Simulation summary

Crystal, Space group, System, Theory, Remark, Result
"missing oxygen atom in amorphous In-Ga-Zn oxide with In, Ga and Zn in the atomic ratio 2:1:3", -, mean over sites, HSE06 (relaxed in HSE06) + transition-state theory with r²SCAN prefactors, a learned potential made the glass; not checked against measurements, "base-10 logarithm of the transition-state-theory rate (per second) for the lowest-barrier vacancy hop, q = +2, 100 °C 4.5; base-10 logarithm of the transition-state-theory rate (per second) for the lowest-barrier vacancy hop, q = +2, 250 °C 6.9"
gas-phase oxidative addition of SiH2Cl2 to Ir(Me-amd)(CO) to give IrH(Me-amd)(SiHCl2)(CO), -, "Me-amd: N,N'-dimethylacetamidinate", ωB97X-D3(BJ), -, Si···H distance for the cleaved bond in the product 2.36 Å; MBO of the broken Si–H bond in the product 0.13; Ir-Si distance in the product (new bond) 2.23 Å; Mayer bond order of the new Ir-Si bond in the product 1.14; Ir-H distance in the product (new bond) 1.60 Å; Mayer bond order of the new Ir-H bond in the product 0.83
amorphous Ga2O3, -, "Ga atom (with a share of the trapped electrons; neighbours O at 1.90, 1.90 and 1.91 Å; nearest metal Ga at 2.41 Å; 1.65 Å from the defect) at an O vacancy holding one H (charge -1; as H on metal; the missing O was bonded to 3 Ga; nearest metals Ga at 1.7 Å, Ga at 1.7 Å, Ga at 2.0 Å, Ga at 3.3 Å and Ga at 3.3 Å)", r²SCAN ΔSCF, "not checked against measurements; a learned potential made the glass; metals trap two of the electrons; without the cell's charged background, about 0.2 eV higher per unit of positive charge", Ga 2p core-level binding energy shift relative to the Ga average in the defect-free film -1.03 eV
amorphous gallium zinc oxide with an atomic Ga:Zn ratio of 5:1, -, "Ga atom (bonded to 4 O; 1.64 Å from the defect) at an O vacancy (charge 0; the missing O was bonded to 3 Ga; nearest metals Ga at 1.6 Å, Ga at 1.6 Å, Ga at 2.9 Å, Zn at 3.7 Å and Ga at 3.7 Å)", DFT-r2SCAN, such values missed their lab check; a learned potential made the glass, ⁷¹Ga quadrupole coupling constant (C_Q) 22.0 MHz; ηQ 0.28
amorphous In-Zn oxide (In:Zn = 2:1), -, "In atom (bonded to 5 O at 2.10 to 2.23 Å), defect-free, quenched sample 8", LAK on r²SCAN geometries, "such values missed their lab check, which had only other elements; a learned potential made the glass", ¹¹⁵In quadrupolar coupling constant C_Q 276 MHz
normal Si-O bond in the near-interface region of the HfSiO4/Si(001) stack, -, "0.1 Å into the Si from interface 1, the upper (001) face of Si against HfSiO4, total charge 0, reaction: Si-O + HF → Si-F + H-O", HISS + transition-state theory with a kT/h prefactor, "one path at one site in one model; an end point may not be fully relaxed; more than one step, with one saddle converged; not checked against measurements", log10 of the forward rate constant (s⁻¹) from the ZPE-corrected barrier at 125 °C -9.5; log10 of the forward rate constant (s⁻¹) from the ZPE-corrected barrier at 400 °C -0.1
amorphous oxide with a metal composition of In:Ga:Zn = 1:2:1, -, "O atom (bonded to 1 In and 2 Ga; 3.03 Å from the defect) at interstitial H (charge -1; as H on metal; nearest metals Ga at 1.6 Å, Ga at 2.7 Å, Zn at 2.7 Å, Zn at 3.0 Å and Zn at 3.3 Å)", LAK on r²SCAN geometries, such values missed their lab check; a learned potential made the glass; usually not the lowest form at this charge, nuclear quadrupole coupling constant C_Q of ¹⁷O 5.36 MHz
aluminum nitride (AlN), "F-43m, #216", "Sc_Al at the (111) intrinsic stacking fault, charge 0", r²SCAN (VASP), -, V_rel (far from the fault) 7.7 Å^3
"fluorinated monoclinic HfO2(-111), with 18.3 F per nm²", -, "S atom (bonded to 2 H, and to Hf of the surface) of intact adsorbed H2S, coverage 0.76 per nm²", PBEsol ΔSCF on r²SCAN+rVV10 geometries, "its lab check passed, but had no case like this; the surface is metastable, as it has a lower form; a bond of the surface opens", "S 2p3/2 core ionization energy (relative to the vacuum level of the surface with no adsorbate, calibrated using one experimental peak) 170.41 eV"
amorphous indium zinc oxide with an atomic In:Zn ratio of 1:1, -, "Zn atom (bonded to 4 O; 2.85 Å from the defect) at an O vacancy with one H 2.3 Å away (charge -1; as H on metal; the missing O was bonded to 1 In and 3 Zn; the metals nearest to the vacant site are In at 1.9 Å, Zn at 2.0 Å, Zn at 2.2 Å, Zn at 2.2 Å and In at 3.0 Å)", HSE06 on r²SCAN geometries, "such values missed their lab check; a learned potential made the glass; it may ionize in a larger cell; metals trap two of the electrons, and in HSE06 such forms are almost never as stable as charge +1", ⁶⁷Zn quadrupole coupling constant (C_Q) 18.4 MHz
"aqueous conversion of [Pb(C2H7NO)(OH)]⁺ (distorted trigonal pyramidal, singlet, ligand bound by 1 alcohol OH and 1 amine N, protonated at coordinated alcohol O) to [Pb(C2H6NO)(H2O)]⁺ (trigonal pyramidal, singlet, ligand bound by 1 alcohol O and 1 amine N)", -, "balanced by liquid water; ligand, in any protonation state: ethanolamine", LC-ωPBE-D3(BJ)/SMD//B3LYP-D4 with no outer waters, not checked against measurements, Gibbs energy change under standard-state conditions at 25 °C -1.4 kJ mol⁻¹
amorphous oxide with a metal composition of In:Ga:Zn = 3:1:1, -, "O atom (bonded to 3 In and 1 Ga; 3.08 Å from the defect) at an O vacancy (charge 0; the missing O was bonded to 3 In and 1 Zn; nearest metals In at 2.0 Å, In at 2.1 Å, Zn at 2.5 Å, In at 2.7 Å and Zn at 2.9 Å)", DFT-r2SCAN, such values missed their lab check; a learned potential made the glass; it may ionize in a larger cell, nuclear quadrupole coupling constant C_Q of ¹⁷O -1.28 MHz; ηQ 0.62
Al(111) (clean surface), -, "ordered monolayer of the alkyne C20H38 (R-C≡CH → RCC* + ½ H2, R = octadecyl), 4.84 molecules per nm², 1 per cell", rev-vdW-DF2, this kind of calculation missed its lab check, "coating thickness t (highest atom of the surface before coating to highest atom of the monolayer, H ignored) 21.3 Å"
"free-standing TiO2(100) thin film (rutile, P42/mnm, 6 cation layers)", -, "2×2 cell, with 1 × (3 O replaced by 2 N) on each face per 54 Å² cell", LDA on r²SCAN+rVV10 geometries, not checked against measurements, "surface energy γ (mean of both faces, relative to the crystal and free NH3 and H2O at 0 K) 2.52 J m⁻²; reaction energy per 3 O replaced by 2 N in the bare film, consuming NH3 and releasing H2O (negative if favorable) 4.894 eV; magnitude of the vacuum-level step across the film 0.05 eV"
ZrSi2, Cmcm, interstitial Cu, DFT-r2SCAN, -, Cu Bader charge -0.81 e; atomic magnetic moment of copper 0 μ_B; relaxation volume ΔV_rel 11.1 Å^3; shortest Cu-Si interatomic distance 2.27 Å; shortest Cu-Zr interatomic distance 2.92 Å
niobium(IV) carbide (NbC), "Fm-3m, #225", "vacancy-mediated migration of silicon, on C's site, paired with a vacancy of C", DFT-r2SCAN, this method missed its lab check, activation energy for diffusion with a frozen-in vacancy concentration 2.39 eV
amorphous gallium zinc oxide with an atomic Ga:Zn ratio of 2:1, -, "Ga atom (bonded to 4 O; 3.90 Å from the defect) at interstitial H (charge -1; as H on metal; nearest metals Ga at 1.6 Å, Zn at 2.1 Å, Zn at 2.8 Å, Ga at 2.9 Å and Zn at 3.5 Å)", DFT-r2SCAN, "not checked against measurements; a learned potential made the glass; usually not the lowest form at this charge; includes a lasting rearrangement of the glass; without the cell's charged background, about 0.2 eV higher per unit of positive charge; with the core hole its sign may differ", "Ga 1s binding energy shift without final-state effects, relative to the Ga average in the defect-free film 0.10 eV; initial-state Ga 1s core-level shift (CLS) from the same atom's binding energy in the pristine structure -0.03 eV"
aqueous [Co(C5H7NO4)(H2O)3], -, "octahedral, quartet, ligand bound by 1 amine N and 2 carboxyl O; ligand, in any protonation state: L-glutamate", B3LYP-D4/C-PCM with 12 explicit outer waters, -, average Co–O(carboxyl) bond length 2.115 Å; average Co–N(amine) bond length 2.142 Å; mean Co–O(water) bond distance 2.151 Å; no. of H-bonds donated to outer H₂O 7; number of hydrogen bonds accepted from outer-sphere water molecules 8
bare Ag(111), -, "Cl atom (in Cl3Ti; bonded to Ti; one of 3 alike) of the adsorbed product of the step TiCl4 → TiCl3* + Cl*, coverage 0.87 per nm²", r²SCAN ΔSCF on r²SCAN+rVV10 geometries, not checked against measurements; the product may have lower forms, "Cl 2p3/2 binding energy shift relative to Cl bonded to Ti in gas-phase TiCl4 (work function of the adsorbate-free surface added) -2.80 eV; Cl 2p3/2 BE shift, initial-state part (adsorbate-free surface WF added, reference: Cl bonded to Ti in gas-phase TiCl4) -0.41 eV; electronic relaxation part of the work-function-corrected chlorine 2p3/2 XPS shift vs. Cl attached to Ti in TiCl4 vapour (Φ of the adsorbate-free surface added) -2.39 eV"
reaction Al(CH3CH(CH2)CH3)3* → Al(CH3CH(CH2)CH3)2* + CH3CH(CH2)CH3* on Al-terminated RuAl(100) precovered with 1.9 acac per nm², -, "1.61 nm² cell, acac: acetylacetonate", optB88-vdW//rev-vdW-DF2, "the same calculation in rev-vdW-DF2 missed its lab check on clean surfaces' barriers; the barrier may be too high, as the path starts above the reactants' lowest state; any barrier to entering the layer is left out; only an estimate, as no saddle converged", TS energy vs. gas-phase reactant -1.19 eV
amorphous oxide with a metal composition of In:Ga:Zn = 3:1:2, -, "Zn atom (bonded to 5 O; to 4 O without the defect; 2.78 Å from the defect) at interstitial H (charge -1; as a hydroxyl; nearest metals Ga at 2.6 Å, In at 2.7 Å, In at 2.7 Å, Zn at 2.8 Å and Zn at 2.8 Å)", LAK on r²SCAN geometries, "such values missed their lab check; a learned potential made the glass; metals trap two of the electrons, and in HSE06 such forms are almost never as stable as charge +1; includes a lasting rearrangement of the glass", ⁶⁷Zn quadrupole coupling constant (C_Q) 10.8 MHz
Pca2_1 Hf0.5Zr0.5O2(001) ferroelectric capacitor with RuAl(110) top and bottom electrodes in short circuit, -, "8 cation planes thick, ordered alloy, CsCl-type RuAl strained to fit the film, abrupt single-domain model, polarization counted from cubic fluorite, with 1/2 H added for each outermost cation at its top interface, polarized away from the top interface", LDA on r²SCAN+rVV10 geometries, the same calculation in HSE06 missed its lab check, n-type SBH (polarization away from the interface) 1.21 eV; electron barrier height for polarization directed toward the interface 1.41 eV; hole Schottky barrier height with polarization pointing away from the interface 2.78 eV; φBp at the interface where P points from the film into the electrode 2.59 eV
"(In, Lu) co-doped layered hexagonal AlN with 4.17% In and 4.17% Lu on the cation sites, layers held flat", -, "stress-free, one quasi-random Al44In2Lu2N48 cell", DFT (LDA), the same calculation in HSE06 missed its lab check, calculated band-gap energy (counting any defect levels) 2.99 eV
Ge(110):H (1 H per top Ge), -, "etch step (*Ge)(*GeH)2GeI + HI(g) → (*GeH)2GeI2 + *GeH (HI breaking the Ge-Ge back bond), 1.36 nm² cell", HSE06-D3(BJ)//r²SCAN+rVV10 with a ωB97M-V cluster correction, r2SCAN+rVV10 missed its lab check on barriers; other bonds change too, activation energy Ea with respect to the adsorbed reactant state 2.21 eV; transition-state energy minus the sum of the isolated reactant energies 1.96 eV; backward barrier 2.22 eV; overall Ea (max. rise from any state to a later state) 2.21 eV